pseudomorphic Ta overlayer on clean TiC(100)
functional: RPBE
remark: the same calculation in r2SCAN+rVV10 missed its lab check on wetting; a layer relaxed to another structure in this method
differential formation energy per atom of monolayer 3 (reference: unstrained bulk metal): 0.12 eV

pseudomorphic Ni/Au(110)
functional: PBEsol
remark: the same calculation in r2SCAN+rVV10 missed its lab check on wetting; two layers have merged into one denser, buckled layer
differential formation energy per atom of monolayer 3 (reference: unstrained bulk metal): -0.12 eV

epitaxial W film lattice-matched in plane to single-layer WSe2
functional: r2SCAN+rVV10
remark: this method missed its lab check on wetting
differential formation energy per atom of monolayer 3 (reference: unstrained bulk metal): 1.61 eV

pseudomorphic Pt/Al(110)
functional: rev-vdW-DF2
remark: the same calculation in r2SCAN+rVV10 missed its lab check on wetting; the first layer mixes with or tears the substrate; a layer relaxed to another structure in this method; a form with a torn or sheared substrate is lower; includes a change of the substrate itself
differential formation energy per atom of monolayer 3 (reference: unstrained bulk metal): -0.04 eV

pseudomorphic Cu on Al(110)
functional: PBEsol
remark: the same calculation in r2SCAN+rVV10 missed its lab check on wetting; two layers have merged into one denser, buckled layer
differential formation energy per atom of monolayer 3 (reference: unstrained bulk metal): -0.15 eV

pseudomorphic Ta on clean cubic TaN(100)
functional: PBEsol
remark: the same calculation in r2SCAN+rVV10 missed its lab check on wetting; a layer relaxed to another structure in this method; a soft, vacancy-free slab, unlike the real crystal; the slab's layers can slide, which moves energies by 0.2 eV
differential formation energy per atom of monolayer 3 (reference: unstrained bulk metal): -0.13 eV

pseudomorphic Zr/Ti(0001)
functional: rev-vdW-DF2
remark: the same calculation in r2SCAN+rVV10 missed its lab check on wetting; the slab's magnetism may be an artefact
differential formation energy per atom of monolayer 3 (reference: unstrained bulk metal): 0.13 eV

pseudomorphic Co/Au(110)
functional: PBEsol
remark: the same calculation in r2SCAN+rVV10 missed its lab check on wetting; two layers have merged into one denser, buckled layer
differential formation energy per atom of monolayer 3 (reference: unstrained bulk metal): -0.18 eV
energy to add 2 monolayers together from the unstrained bulk metal, per cell with one atom in each: 2.14 eV

pseudomorphic Cu/Pt(110)
functional: RPBE
remark: the same calculation in r2SCAN+rVV10 missed its lab check on wetting; two layers have merged into one denser, buckled layer
differential formation energy per atom of monolayer 3 (reference: unstrained bulk metal): -0.04 eV

pseudomorphic Re/Pd(100)
functional: rev-vdW-DF2
remark: the same calculation in r2SCAN+rVV10 missed its lab check on wetting; the program warned about an electronic state
differential formation energy per atom of monolayer 3 (reference: unstrained bulk metal): 0.05 eV

pseudomorphic Ag on clean cubic TaN(100)
functional: PBEsol
remark: the same calculation in r2SCAN+rVV10 missed its lab check on wetting; a soft, vacancy-free slab, unlike the real crystal; the slab's layers can slide, which moves energies by 0.2 eV
differential formation energy per atom of monolayer 3 (reference: unstrained bulk metal): -0.01 eV

pseudomorphic Ni/Al(110)
functional: r2SCAN+rVV10
remark: this method missed its lab check on wetting; two layers have merged into one denser, buckled layer; includes a change of the substrate itself; a form with a torn or sheared substrate is lower
differential formation energy per atom of monolayer 3 (reference: unstrained bulk metal): -0.27 eV
energy to add 3 monolayers together from the unstrained bulk metal, per cell with one atom in each: 0.19 eV

pseudomorphic Co/Ir(110)
functional: rev-vdW-DF2
remark: the same calculation in r2SCAN+rVV10 missed its lab check on wetting; two layers have merged into one denser, buckled layer
differential formation energy per atom of monolayer 3 (reference: unstrained bulk metal): -0.12 eV